DFT-LDA predicts that RhNb3S6 (P6322) has a magnetic moment per atom of 0.0 Bohr magnetons per atom.